Calculations on the reaction O-H* + AsH3 → O-AsH2* + H2 on amorphous HfO2 with 6.7 OH per nm² (1.19 nm² cell) with rev-vdW-DF2//r2SCAN+rVV10 (remark: r2SCAN+rVV10 missed its lab check on barriers; a lower path may exist; one patch of a glass that a learned potential made) yield an activation energy E_a referenced to the adsorbed state of 2.22 eV and an E_TS − E(separated reactants) of 1.80 eV.
Calculations on CH3C(CH2)CH3* → CH3C(CH2)CH2* + H* on Al/Rh-terminated RhAl(110) with optB88-vdW//rev-vdW-DF2 (remark: the same calculation in rev-vdW-DF2 missed its lab check) yield a reaction barrier measured from the adsorbed reactant of 0.83 eV and a transition-state energy referenced to the vapor-phase reactant of -0.06 eV.
With HSE06-D3(BJ)//r2SCAN+rVV10, we obtain for the etch step (*O)3SiBr + H2O(g) → (*O)3Si(OH) + HBr(g) (H2O replacing Br) on low-cristobalite SiO2(101) carrying 4.9 single silanol (≡Si–OH) sites per nm² (1.63 nm² supercell) a slab LUMO energy vs. vacuum after reaction, with any gas-phase product removed of -1.45 eV.
With DFT-HSE06, we obtain for a substitutional chlorine impurity (Cl_O) in amorphous In-Ga-Zn-O of composition In:Ga:Zn = 1:1:2 (4-fold O site, pre-defect distances 1.97/2.07 Å to Zn and 2.13/2.29 Å to In) (remark: a learned potential made the glass; not checked against measurements; one site in one model; includes a lasting rearrangement of the glass) a (+1/-1) defect level below the bottom of the conduction band of -1.27 eV.
Calculations on the gas-phase ion-pair formation e⁻ + Ta(NtBu)Cl3 → TaCl3⁻ + NtBu⁺ (rearranged) + e⁻ with r2SCAN-D4//ωB97X-D3(BJ) (remark: not checked against measurements; the double hybrid and the other functionals disagree; a ground state's spin is unsure) yield a thermochemical onset at 0 K of 10.76 eV.
With HSE06 on r2SCAN geometries, we obtain for an O atom (bonded to 2 In and 2 Zn at 1.96 to 2.49 Å) in amorphous InGaZnO4 (defect-free, quenched sample 3) (remark: such values missed their lab check; a learned potential made the glass) a ¹⁷O quadrupolar coupling constant C_Q of 4.07 MHz.
Calculations on tetrakis(ethylmethylamido)hafnium adsorbed on a full inhibitor layer of acetylacetone (enol) (bound by Hacac → C5H7O2* + ½ H2; 2.7 per nm²), less one molecule per cell, on bare W(110) slab (surface cell area 1.48 nm², p = 10 Pa) with transition-state theory on optB88-vdW//r2SCAN+rVV10 (remark: not checked against measurements; with estimated vibrations) yield a common logarithm of the fraction of sites occupied by the intact molecule at equilibrium at 250 °C, disregarding reactions of -5.6.
Calculations on oxygen vacancy near the Al2O3/Al0.25Ga0.75N(0001) interface (interface 1 between Al0.25Ga0.75N (Ga face, (0001)) and amorphous Al2O3, 4.8 Å into the Al2O3, 3 Al nearest neighbours) with HISS (remark: one site in one model; the same calculation in HSE06 missed its lab check) yield an ε(+1/0) − E_VBM, Al0.25Ga0.75N of 3.12 eV.
Calculations on tetrakis(dimethylamido)molybdenum adsorbed on a full inhibitor layer of acetic acid (bound by AcOH → C2H3O* + O* + ½ H2; 3.9 per nm²) on bare Mo(110) slab (1.54 nm² surface unit cell) with optB88-vdW//r2SCAN+rVV10 (remark: not checked against measurements; the adsorbed precursor is ionized, so this holds only at about one per cell) yield a ΔE_ads for the molecularly adsorbed state (negative = stable) of -1.38 eV.
With ωB97X-D3(BJ), we obtain for gaseous BF(OH)2 (name: fluorodihydroxyborane) a r(B-F) of 1.340 Å, a center-to-ligand d_min(B–O) of 1.357 Å, a longest B–O distance from the central atom to a ligand of 1.367 Å, a smallest F–B–O bond angle of 118 deg, a widest F–B–O angle of 120 deg and an O–B–O interatomic angle of 122 deg.
With rev-vdW-DF2, we obtain for the reaction Ru(acac)2(CO)2(g) + 3 O2(g) → Ru(s) + 12 CO(g) + 7 H2(g) (acac: acetylacetonate) (remark: this method missed its lab check, putting depositions too far uphill) an electronic contribution to the reaction energy of 4.06 eV, a Gibbs free energy change at 200 °C for gaseous reactants and products each at 1 bar of -8.33 eV, a Gibbs free energy change at 300 °C for gaseous reactants and products each at 1 bar of -10.48 eV and a Gibbs free energy change at 400 °C for gaseous reactants and products each at 1 bar of -12.63 eV.
With TASK on r2SCAN+rVV10 geometries, we obtain for a shorted capacitor of tetragonal (P4mm) BaTiO3 (001) between Al(001) electrodes (16 cation planes thick, ending in TiO2 below and BaO above, fcc Al strained to fit the film, abrupt single-domain model, polarized away from the top interface) (remark: the same calculation in HSE06 missed its lab check; an electrode reconstructed; carriers spilled into the film in r2SCAN+rVV10, so barriers and fields reflect a pinned band edge, not the interface) an electron Schottky barrier height with polarization pointing away from the interface of -0.39 eV, an electron injection barrier at the electrode to which the polarization points of -0.11 eV, a hole SBH at the interface on the tail side of the polarization vector of 3.00 eV and a depth of the valence-band maximum below the electrode Fermi level (P toward the interface) of 2.72 eV.
Calculations on the aqueous cleavage of the Si-O bond of Si(OSiH3)2(OH)-OSiH3 (a cluster model of SiO2) by water (helped by ethylenediamine) (3 further explicit waters, etchant at 1 mol/L, associative path) with ωB97M-V/SMD//B3LYP-D4 (remark: this method missed its lab check; in ωB97M-V/SMD it lies below a neighboring minimum, so is no barrier from that side) yield a TS2 free energy referenced to the free reactants (H-transfer step, T = 25 °C) of 35.6 kJ/mol.
With r2SCAN-D4/SMD//B3LYP-D4, we obtain for SiGe etching by aqueous HF2⁻ plus NH4⁺ (cluster Si(GeH3)(OH)2-GeH3, Si-Ge bond broken) (extra explicit H2O: 3, etchant: 1 mol/L, preassociated, mechanism: associative) (remark: this method missed its lab check) a relative Gibbs energy of the pre-reactive complex (25 °C, separated reactants as zero) of 7.8 kJ/mol, a ΔG of TS1 for Si-F bond formation at 25 °C with respect to the separate reactants of 40.1 kJ/mol, a Gibbs free energy at 25 °C of adduct intermediate Int1 referenced to the infinitely separated reactants of 29.5 kJ/mol, a ΔG‡(TS2) with respect to the separated reactants for Si–Ge bond scission at 25 °C of 35.1 kJ/mol, a Gibbs free energy change at 25 °C from the separated reactants to the second intermediate, with the bond broken and a new group bonded to the central atom of 19.3 kJ/mol and a G_rel of the 3rd TS (3 H transfers, T = 25 °C, separated reactants as reference) of 13.5 kJ/mol.
Calculations on the aqueous-phase reaction of HF2⁻ with Si(SiH3)(OH)2-SiH3 (Si cluster model) that breaks the Si-Si bond (extra explicit waters: 3, etchant: 1 M, mechanism: associative) with LC-ωPBE-D3(BJ)/SMD//B3LYP-D4 (remark: this method missed its lab check; the change with temperature is unreliable) yield a log₁₀(k_TST/s⁻¹) per bond (80 °C, [etchant] = 1 M) of 0.8.
With rev-vdW-DF2, we obtain for the reaction HN(CH3)2* → CH3NHCH2* + H* on Ni(111) a r(C···H) of the scissile bond in the transition structure of 1.50 Å, a ν‡ (magnitude of the imaginary frequency, fixed slab) of 990 1/cm, a net QTAIM charge on the adsorbate in the transition state of -0.01 e and an E_ZPE(TS) − E_ZPE(IS) of -0.18 eV.